Computed values

crystal & space group & system & functional & remark & result \\
\hline
Mn2FeSn3 & Cmmm & - & Meep, on r²SCAN & - & wire-grid polarisation extinction ratio for 248 nm light 27.6 dB; wire-grid transmittance T at λ = 248 nm 48 % \\
Cd2Ge2AsP3 & C2 & - & r²SCAN & - & LTC in the direction of easiest heat flow at room temperature from the phonon Boltzmann equation at the r2SCAN level 11.27 W m-1 K-1 \\
HfNiSi & Pnma & - & r²SCAN & - & shear elastic modulus 115 GPa; modulus of elasticity 286 GPa \\
chalcopyrite CuBSe2 & - & - & r²SCAN & - & high-frequency dielectric constant ε∞ (r2SCAN) 8.83 \\
ScAgIn2 & P4/mmm & - & r²SCAN, from the optical spectrum & - & Drude plasma frequency 5.75 eV \\
Pb2La4I3 & P-3m1 & - & isotropic Eliashberg theory in r²SCAN & - & r2SCAN-based critical temperature within the isotropic Migdal–Eliashberg formalism 0.0 K \\
ScCuSi & P-62m & - & phonons alone in r²SCAN, at 300 K & - & electronic mean free path ℓ at room temperature calculated with r²SCAN 15.8 nm \\
HgSn(BO3)2 & R-3 & - & r²SCANh & - & ion-clamped dielectric constant 3.58; minimum optical phonon frequency at q = 0 101 1/cm; frequency of the highest optical mode at the Γ point (LO–TO splitting included) 1399 1/cm \\
NiHfCl6 & P-31c & (0001) surface & r²SCAN+rVV10 & - & surface energy γ 0.11 J m-2 \\
PtSnO4 & Cmmm & - & HSE & - & calculated energy band gap 1.49 eV \\
Mg7SiN6 & Ibam & - & r²SCAN & - & aa component of the lattice thermal conductivity tensor at room temperature (BTE with r2SCAN force constants) 8.95 W m-1 K-1; BTE-calculated b-direction phonon thermal conductivity κph at room temperature in r2SCAN 9.09 W m-1 K-1; phonon thermal conductivity along the c axis at room temperature from r2SCAN Boltzmann transport calculations 7.31 W m-1 K-1; cutoff MFP giving half of the total lattice thermal conductivity at room temperature by the BTE with the r2SCAN meta-GGA 54.8 nm; direction-averaged phonon thermal conductivity of the isotopically pure crystal at room temperature from the Boltzmann transport equation with r2SCAN 8.55 W m-1 K-1; 4-phonon to total scattering rate ratio for heat-carrying modes (phonon BTE, r2SCAN, 300 K) 7.6 % \\
Ga2AlN3 & Cmc2_1 & - & r²SCANh & - & average volume per atom 11.0 Å³/atom \\
Al2SiTe & P-3m1 & - & r²SCAN+rVV10 & - & calculated Kane energy at the minimum direct band gap 0.00 eV \\
ilmenite-type MnGeO3 & R-3 & - & r²SCAN+U & without LO-TO splitting & highest Γ-point phonon frequency 699 1/cm \\
Cd2Ta2O7 & Fd-3m & - & r²SCAN & - & density 8.27 g cm⁻³; ΔE vs. competing phases -24 meV per atom; cohesive energy 5.95 eV/atom \\
V2SiO5 & I4_1/amd & - & r²SCAN & - & maximum magnetic moment on an individual atom 1.43 μB; spontaneous magnetization 0.00 T; FM stabilisation energy against the most favourable competing order -73 meV per magnetic atom \\
Ba3PdIn2 & C2/c & - & r²SCAN & - & net magnetic moment μ 0.00 μB per atom \\
AlSbO3 & R-3 & - & DD-r²SCANH with spin-orbit coupling & - & lowest direct band-to-band transition energy minus band gap in DD-r2SCANH 0.97 eV \\
Ba5O4 & I4/m & - & r²SCAN & - & average volume per atom 24.3 Å³/atom \\
BiGe4Te5 & Immm & - & r²SCAN & - & average volume per atom 28.1 Å³/atom \\
MgHgTe2 & R3m & - & AMSET without the carriers' screening of phonons (r²SCAN's bands fitted to HSE06's, with spin-orbit coupling) & - & S (AMSET, ne = 10¹⁹ cm⁻³, T = 900 K) -151 μV/K; electron POP scattering rate at 900 K (undoped crystal) 108.2 per ps; POP share of the total electron scattering rate at 900 K (pure crystal) 95 % \\
LuTa7O19 & P-6c2 & - & r²SCAN+rVV10 & - & B0 204 GPa \\
Pr4Co2Sn5 & C2/m & - & r²SCAN & - & B0 66 GPa \\
Au8GeS6 & Pna21 & (100) surface & r²SCAN & - & ionization potential 5.55 eV \\
Nb3B3C & Cmcm & - & r²SCAN & - & r2SCAN resistivity of a square wire of width 8 nm at room temperature, including any spin-orbit correction 39.6 μΩ·cm; r2SCAN Drude scattering time τ of electrons at room temperature, including any SOC correction 9.7 fs; phonon-limited resistivity at 77 K from the Ziman formula (r2SCAN, including any spin-orbit correction) 3.63 μΩ·cm; bare plasma frequency from the r2SCAN functional, after any correction for spin-orbit effects 4.12 eV; r2SCAN phonon-limited temperature coefficient of resistivity α at room temperature with any correction for spin-orbit coupling 0.412 % per K; ratio of the resistivity along the least conductive direction to that along the most conductive 2.34 \\
Ca2MnIr3 & R-3m & - & r²SCAN, with independent particles & - & film extinction coefficient at 248 nm 2.05; refractive index n of the film at 248 nm 1.50 \\
Na5Co3F12 & P-62m & - & r²SCAN+U & without scattering by electrons or spins; metallic, and in good metals electrons carry most of the heat; the lattice part leaves out scattering by electrons, so may be too high & κph,a (300 K, r2SCAN+U BTE) 1.34 W m-1 K-1; r2SCAN+U phonon thermal conductivity in the b direction at room temperature from the Boltzmann transport equation 1.34 W m-1 K-1; c-axis lattice thermal conductivity at room temperature from the Boltzmann transport equation with r2SCAN+U 3.39 W m-1 K-1; maximum directional κL at room temperature from the r2SCAN+U phonon Boltzmann transport equation 3.39 W m-1 K-1; orientation-averaged κph at room temperature with all elements monoisotopic (Boltzmann transport, r2SCAN with a Hubbard U correction) 2.03 W m-1 K-1 \\
CdZnSe2 & P-4m2 & - & r²SCAN & - & B0 58 GPa \\
Ti2Cu & I4/mmm & - & r²SCAN & - & shear elastic modulus 60.5 GPa; modulus of elasticity 158 GPa \\
Rb2PaF7 & C2/c & - & r²SCAN & - & shear elastic modulus 14 GPa; modulus of elasticity 37 GPa \\
Sc2O2Se & P6_3/mmc & (10-10) face & r²SCAN & - & ionization potential 5.35 eV \\
AgBC4N4 & P-43m & - & HSE & - & calculated Eg (direct) 6.09 eV \\